PBE0-D3(BJ)//ωB97X-D3(BJ) run on dissociative electron attachment to gas-phase TiOBr₂ yielding O⁻ and TiBr₂ (remark: not checked against measurements) finished: thermodynamic energy threshold E_thr at 0 K = 4.91 eV
ωB97M-V/SMD//B3LYP-D4 run on aqueous cleavage of the Si-O bond of SiF3-OSi(CH3)3 (a cluster model of a silylated oxide or low-k film) by acid hydrolysis with H3O⁺, 3 further explicit waters, etchant at 1 mol/L, associative path (remark: this method missed its lab check) finished: electronic complexation energy (reactant complex minus separated reactants) = -28.3 kJ/mol, electronic energy of formation of the first intermediate (adduct) from the isolated reactants = -22.1 kJ/mol, TS2 electronic energy (H transfer, vs. free reactants) = -3.9 kJ/mol, electronic energy change on forming the second intermediate (an adduct) from the isolated reactants = -13.8 kJ/mol, TS3 electronic energy (H transfer, vs. free reactants) = -2.1 kJ/mol, electronic energy ΔE of the product complex referenced to the free reactants = -6.6 kJ/mol
ωB97M-V//ωB97X-D3(BJ) run on post-reactive complex in the gas-phase abstraction reaction of H atoms with RhCl₃ to give RhCl₂ and HCl, doublet (remark: not checked against measurements; a ground state's spin is unsure) finished: H(298 K) − ΣH(free reactants, 298 K) = -266.0 kJ/mol
one-shot HSE06 on r2SCAN+rVV10 orbitals and geometries run on substrate-free ZrO₂ film 8 cation layers thick, cut parallel to the (100) plane of the cubic Fm-3m crystal, bare, held to its symmetry (remark: not checked against measurements; keeps its phase only while its symmetry is held; the k-mesh can miss a band edge) finished: ionisation potential averaged over the two faces = 7.70 eV, mean of the top- and bottom-surface EAs = 3.80 eV, calculated bandgap (counting any surface states) = 3.90 eV